clean Mo(110) surface, reaction MoO2Cl2 → MoO2Cl* + Cl* at a full inhibitor layer of diethyl sulfide (bound by Et2S → C2H5S* + C2H5*; 2.6 per nm²), less one molecule per cell,, 1.54 nm² slab cell, gas phase at 10 Pa | transition-state theory on optB88-vdW//r2SCAN+rVV10 (remark: not checked against measurements; an upper limit; the reference layer relaxed to a lower form; with estimated vibrations) | log10 of the reactive sticking coefficient at 400 °C 0.0
reaction Al(dmap)* → Al* + dmap* on Al/Ni-terminated NiAl(110), dmap: 1-dimethylamino-2-propoxide | rev-vdW-DF2 (remark: DFT didn't follow the whole path) | r(Al···O) of the scissile bond in the transition structure 2.39 Å | abs(ν_imag) at the TS, rigid slab 48 cm^-1 | q_ads(TS), net Bader charge -0.27 e | zero-point energy correction to the forward activation energy -0.06 eV
gas-phase reaction GaH3(AsH3) → GaH3 + AsH3 | a collision-limit estimate on ωB97M-V//PBE0-D3(BJ) (remark: not checked against measurements; at the collision or kT/h limit) | log10 k∞ (s⁻¹), upper bound, 400 °C 13.1
HCOOH* fragmentation step giving HCO* + OH* on an Ir(211) slab | optB88-vdW//rev-vdW-DF2 (remark: the same calculation in rev-vdW-DF2 missed its lab check) | activation energy (Ea) relative to the adsorbed reactant state 0.47 eV | TS energy vs. gas-phase reactant -0.65 eV
single Pd adatom on freestanding graphene with one C vacancy, lattice expanded 4% in both in-plane directions, at its final position after adsorption | r2SCAN+rVV10 | Bader charge on the Pd atom 0.43 e | Hirshfeld-partitioned spin magnetization on Pd 0.00 μB | net magnetic moment (spin) 0 μB | minimum Pd–C separation 1.93 Å
amorphous 1:2:1 indium-gallium-zinc oxide, metal with a share of the trapped electrons at interstitial H (charge -1; with two electrons trapped on metals) | HSE06 ΔSCF on r2SCAN geometries (remark: not checked against measurements; a learned potential made the glass; without the cell's charged background, about 0.2 eV higher per unit of positive charge; some sites may ionize in a larger cell; most sites include a lasting rearrangement of the glass; most sites are probably less stable than at charge +1) | mean Ga 2p core-level binding-energy shift over 8 Ga sites (relative to the Ga mean in the defect-free film) -0.60 eV | lowest Ga 2p binding energy shift among 8 Ga sites with respect to the Ga average in the defect-free film -1.16 eV | Ga 2p binding energy minus its mean over Ga atoms in the defect-free film, highest of 8 sites where the atom in question is Ga -0.09 eV | mean In 3d core-level binding-energy shift over 14 In sites (relative to the In mean in the defect-free film) -0.52 eV | lowest In 3d binding energy shift among 14 In sites with respect to the In average in the defect-free film -1.04 eV | In 3d binding energy minus its mean over In atoms in the defect-free film, highest of 14 sites where the atom in question is In 0.05 eV
Ge-doped 3C-SiC (F-43m) with 6.25% of the Si sites substituted (3.0×10²¹ cm⁻³), neutral dopants in a periodic supercell, undoped r2SCAN lattice parameters, without SOC | DFT (r2SCAN) (remark: the same calculation in HSE06 missed its lab check) | calculated ΔEg on doping (host-like band edges) 0.025 eV
product complex of the gas-phase protolysis Cu(acac)2 + HCl → Cu(acac)Cl + Hacac, doublet; Hacac: acetylacetone (enol), acac: acetylacetonate | ωB97X-D3(BJ) | scissile Cu–O bond distance 2.04 Å | Mayer bond order of the Cu–O bond broken in the reaction 0.35 | scissile H–Cl bond distance 4.12 Å | Mayer bond order of the H–Cl bond broken in the reaction 0.00 | separation of the copper and chlorine atoms between which the reaction forms a bond 2.19 Å | Mayer bond order for the copper–chlorine bond established in the course of the reaction 0.89